{"formula": "Sn2Ge2Se3Te", "sg": "Pm", "case": "I substituting for Se (site 4 of 6), 1 in 12", "xc": "DFT (LDA)", "remark": "doubtful: it includes the strain energy of another functional's geometry", "energy of substitution [eV]": 0.1}
{"formula": "HgISbTe", "sg": "Cm", "case": "Ga-for-Hg substitution, sublattice concentration 1/6", "xc": "DFT-PBEsol", "energy of substitution [eV]": 0.5}
{"formula": "strontium tantalum oxide SrTa4O11", "sg": "P6_322", "case": "Cd-for-Ta substitution (site 2 of 2), sublattice concentration 1/8", "xc": "DFT-HSE06", "energy of substitution [eV]": 13.4}
{"formula": "AsGa4InP4", "sg": "Cm", "case": "Si-for-Ga substitution (site 3 of 4), sublattice concentration 1/12", "xc": "r2SCAN+rVV10", "energy of substitution [eV]": 1.7}
{"formula": "N2TeZr2", "sg": "P6_3/mmc", "case": "Bi-for-Te substitution, sublattice concentration 1/6", "xc": "OFR2", "remark": "doubtful: it includes the strain energy of another functional's geometry", "energy of substitution [eV]": 1.6}
{"formula": "calcium iridium boride Ca2Ir5B4", "sg": "Fmmm", "case": "Au-for-Ir substitution (site 3 of 3), sublattice concentration 1/15", "xc": "optB88-vdW", "remark": "doubtful: it includes the strain energy of another functional's geometry", "energy of substitution [eV]": 1.6}
{"formula": "2H-gallium(III) phosphide", "case": "Cl-for-P substitution, sublattice concentration 1/18", "xc": "DFT-HSE06", "remark": "doubtful: it includes the strain energy of another functional's geometry", "energy of substitution [eV]": 2.6}
{"formula": "Si4CGe3", "sg": "I-42m", "case": "B substituting for C, 1 in 8", "xc": "DFT-PBEsol", "remark": "doubtful", "energy of substitution [eV]": -0.1}
{"formula": "BaTiO3", "sg": "Pm", "case": "Ge substituting for O (next to 1 Ti), 1 in 18", "xc": "DFT-PBEsol", "energy of substitution [eV]": 9.1}
{"formula": "Ca6MgGa", "sg": "C2/m", "case": "Zn substituting for Ga, 1 in 4", "xc": "PBEsol+D3(BJ)", "remark": "doubtful: it includes the strain energy of another functional's geometry", "energy of substitution [eV]": 0.8}
{"formula": "stannite Cu2ZnGeS4", "sg": "I-42m", "case": "W substituting for Zn, 1 in 4", "xc": "MACE-MPA-0+D3(BJ) (machine-learned potential)", "energy of substitution [eV]": 2.6}
{"formula": "body-centered cubic molybdenum", "case": "Pd at a substitutional site, sublattice concentration 1/32", "xc": "DFT-r2SCAN", "remark": "doubtful", "energy of substitution [eV]": 0.9}